Simulation summary

We ran SG4 on AlC2N2Zr3 (P3m1, No. 156) (in the Nb3AlC2N2 lattice) and found that its density of states within about 0.2 eV of the Fermi level is 0.465 states/eV per atom.

When Al5Ir4Pt (P4/mmm, No. 123) is calculated with GGA-PBEsol, the density of states within about 0.2 eV of the Fermi level is 0.200 states/eV per atom, the shear modulus (Hill average) is 97.41 GPa, the Young's modulus (Hill average) is 256.6 GPa, the elastic constant C11 is 405.3 GPa, the elastic constant C12 is 117.8 GPa and the elastic constant C13 is 202.1 GPa.

We ran vdW-DF-cx on In4BiSb3 (I4mm) (at 2 GPa) and found that its density of states within about 0.2 eV of the Fermi level is 0.337 states/eV per atom.

When HfNW2 (Cmmm, No. 65) is calculated with r²SCAN, the density of states within about 0.2 eV of the Fermi level is 0.657 states/eV per atom, the mean Fermi velocity is 3.633 10⁵ m/s, the Drude plasma energy (mean over directions) is 4.807 eV and the resistivity times mean free path, ρλ (mean over directions) is 10.47 10⁻¹⁶ Ω m².

When TiGe (Pnma) (on the lattice of ZrGe) is calculated with BLYP, the density of states within about 0.2 eV of the Fermi level is 0.512 states/eV per atom.

We ran r2SCAN-L on AsNiSc2 (Amm2, No. 38) and found that its density of states within about 0.2 eV of the Fermi level is 0.582 states/eV per atom and its mean Fermi velocity is 2.796 10⁵ m/s.

We ran HSE on ScSe (P63mc) and found that its density of states within about 0.2 eV of the Fermi level is 1.364 states/eV per atom and its mean Fermi velocity is 1.668 10⁵ m/s.

When AlCu2Sr (R-3m, No. 166) is calculated with r²SCAN, the density of states within about 0.2 eV of the Fermi level is 0.444 states/eV per atom and the mean Fermi velocity is 6.813 10⁵ m/s.

We ran HSE on IrMoNbZr (F-43m, No. 216) and found that its density of states within about 0.2 eV of the Fermi level is 0.284 states/eV per atom, its mean Fermi velocity is 4.174 10⁵ m/s, its shear modulus (Hill average) is 111.7 GPa, its Young's modulus (Hill average) is 288.4 GPa, its elastic constant C11 is 445.0 GPa and its elastic constant C12 is 122.8 GPa.

When AgSn2 (I4/mcm) (on the lattice of AgIn2) is calculated with HSE, the density of states within about 0.2 eV of the Fermi level is 0.375 states/eV per atom.

We ran WC on cubic perovskite SrFeO3 (Pm-3m) (+3% uniaxial strain along [001]) and found that its density of states within about 0.2 eV of the Fermi level is 0.228 states/eV per atom, its spin polarisation near the Fermi level is -28.38 % and its largest spin moment on one atom is 2.783 μB. Measurements on unstrained SrFeO3 (cubic perovskite, Pm-3m) find an ordered moment of 2.7 μB (for Fe, spiral order, near-stoichiometric oxygen).

We ran r2SCAN+rVV10 on η-AuSn4 (Ccce, No. 68) (uniaxial strain ∥ [100]: +1.5%) and found that its density of states within about 0.2 eV of the Fermi level is 0.413 states/eV per atom.